Calculations on the reaction O-SiMe2Cl* + NH3 → O-SiMe2(NH2)* + HCl (co-reactant's ligand exchange; following O-H* + SiMe2Cl2 → O-SiMe2Cl* + HCl; the grafted Si is bonded to one O of the surface) on α-cristobalite SiO2(101) with 4.9 single silanols per nm² (1.63 nm² cell) with rev-vdW-DF2//r2SCAN+rVV10 (remark: r2SCAN+rVV10 missed its lab check on barriers; a higher saddle may lie on the way) yield an Ea (from the adsorbed state) of 0.80 eV, a relative energy of the TS (separated reactants = 0) of 0.12 eV, an Eb,rev from an intermediate state of 0.65 eV and an overall ΔE‡ including the desorption step (greatest rise from any state to any that follows it) of 1.01 eV.